With r²SCAN+rVV10, we obtain for Ag5Si2Te7 [C2] a N(E_F) with SOC of 0.40 per eV per atom.

With r²SCAN, we obtain for zirconium manganese germanide (ZrMnGe) [Pnma] a number of 4p electrons per germanium atom in filled states of 3.3 and a centre of gravity of the occupied Ge 4p states with respect to the Fermi energy of -3.29 eV.

Calculations on calcium platinum gallium germanide (Ca2Pt2GaGe3) [Cm] with r²SCAN yield a mean Ca Bader volume of 13.1 Å3, a mean Pt Bader volume of 24.3 Å3, a mean Ga Bader volume of 17.7 Å3 and a mean Ge Bader volume of 19.8 Å3.

Calculations on Cu2(NO3)4·5H2O [C2/c] with r²SCAN+rVV10 yield a C11 of 56.8 GPa, a C12 of 20.0 GPa, a C13 of 16.2 GPa, a C22 of 59.6 GPa, a C23 of 12.6 GPa and a C33 of 33.1 GPa.

With r²SCAN, we obtain for La2Au2Sn [Immm] a mean net atomic charge of La from Bader analysis of 1.49 e, a mean net atomic charge of Au from Bader analysis of -1.21 e and a mean net atomic charge of Sn from Bader analysis of -0.54 e.

Calculations on Sr2CaGeO [P4/mmm] with r²SCAN yield a real relative permittivity (n² − k²) at 633 nm of 8.9 and an imaginary dielectric function ε_2(633 nm) of 8.8.

With r²SCAN+SOC, we obtain for C16H17ClO4 [P-1] a r2SCAN-calculated gap including spin-orbit effects of 3.68 eV.

With r²SCAN, we obtain for calcium aluminum niobium oxide (Ca2AlNbO6) [C2/m] a magnitude of e²qQ/h at the Al site of 0.750 MHz, a highest zero-field quadrupole resonance frequency of the Al nuclei of 0.208 MHz, an electric field gradient (EFG) V_zz at niobium nuclei of 1.58 ×10²¹ V/m², a η of the EFG at Nb of 0.82, a magnitude of e²qQ/h at the Nb site of 12.2 MHz and a highest zero-field quadrupole resonance frequency of the Nb nuclei of 1.92 MHz.

Calculations on Cu4MgGa2Al2O4(AsO4)4 [P1] with r²SCAN yield a net magnetic moment μ of 0.06 Bohr magnetons per atom.

Calculations on barium strontium tin oxide (Ba2SrSn2O7) [I4/mmm] with r²SCAN shifted to the HSE06 gap yield an ordinary refractive index at 589 nm of 1.96 and a n (E ∥ c, λ = 589 nm) of 1.98.

Calculations on MgMnSb2S4Br2 [C2/m] with r²SCAN+rVV10 shifted to the HSE06 gap yield a long-wavelength refractive index of 2.72, an ε_∞ of 7.39, a refractive index at 589 nm of 2.98, a long-wavelength refractive-index anisotropy of 0.351, a birefringence Δn at 589 nm of 0.496 and an E_onset (direct absorption, α = 1/μm) of 2.55 eV.

With r²SCAN+rVV10 shifted to the HSE06 gap, we obtain for lead europium telluride (PbEuTe2) [P4/mmm] a long-wavelength refractive index of 3.39, an ε_∞ of 11.5, a refractive index at 589 nm of 3.27, a long-wavelength refractive-index anisotropy of 0.091, a birefringence Δn at 589 nm of 0.313 and an E_onset (direct absorption, α = 1/μm) of 1.53 eV.

Calculations on YAu4GaAl2 [R-3m] with r²SCAN yield an E_f of -0.51 eV/atom.

With r²SCAN+rVV10, we obtain for sodium yttrium bromide (Na3YBr6) [P21/c] a C46 of -0.3 GPa.

With r²SCAN, we obtain for VRuIrAl intermetallic [F-43m] a volume-normalised absorption cross-section of a small spherical particle in water over 400–700 nm of 7.1 μm²/μm³ and a volume-normalised absorption cross-section of a small spherical particle in water over 700–1350 nm of 1.7 μm²/μm³.

With r²SCAN, we obtain for uranium technetium silicide (U4Tc7Si6) [Im-3m] a C11 of 321 GPa, a C12 of 114 GPa and a C44 of 102 GPa.

With r²SCAN+U shifted to the HSE06 gap, we obtain for RaCoO2Cl [Cmcm] a long-wavelength refractive index of 1.82, an ε_∞ of 3.32, a refractive index at 589 nm of 1.87, a long-wavelength refractive-index anisotropy of 0.263, a birefringence Δn at 589 nm of 0.305 and an Abbe number V_d of 25.

Calculations on magnesium chromium vanadium oxide (Mg6CrVO8) [P4/mmm] with r²SCAN+U yield a number of 3d electrons per chromium atom in filled states of 4.5, a centre of gravity of the occupied Cr 3d states with respect to the Fermi energy of -3.54 eV, a number of 3d electrons per vanadium atom in filled states of 3.6, a centre of gravity of the occupied V 3d states with respect to the Fermi energy of -3.11 eV, a number of 2p electrons per oxygen atom in filled states of 5.4 and a centre of gravity of the occupied O 2p states with respect to the Fermi energy of -7.08 eV.

With r²SCAN+rVV10, we obtain for Bi2CuSbSe5 [Cmc21] a number of 6s electrons per bismuth atom in filled states of 1.9, a VBM-referenced center of mass of the occupied Bi 6s partial DOS of -10.95 eV, a number of 6p electrons per bismuth atom in filled states of 2.4, a number of 3d electrons per copper atom in filled states of 9.7, a VBM-referenced center of mass of the occupied Cu 3d partial DOS of -1.84 eV and a number of 5s electrons per antimony atom in filled states of 1.9.

Calculations on BaMg6In4 intermetallic [P-6m2] with r²SCAN yield an average volume per atom of 25.8 Å^3/atom.

Calculations on sodium thallium molybdenum oxide (NaTl3Mo2O8) [P-3m1] with r²SCAN yield an in-plane (ab) electron effective mass of 2.1 m₀ and an electron mass parallel to the c-axis of 2.4 m₀.

With r²SCAN+rVV10, we obtain for Ca4Se3S [P4/mmm] a modulus of rigidity of 38.8 GPa, an elastic modulus of 94.5 GPa, a Poisson's ratio of 0.22, a mass per unit volume of 3.56 g cm⁻³, a hydrostatic bulk modulus of 55.8 GPa and a universal anisotropy of 0.37.

Calculations on Zr3CoNiIrAl3 [P-6] with r²SCAN yield an average volume per atom of 16.3 Å^3/atom.

Calculations on hafnium titanium gold carbide (Hf2Ti4Au3C3) [C2/c] with r²SCAN yield an average volume per atom of 14.6 Å^3/atom.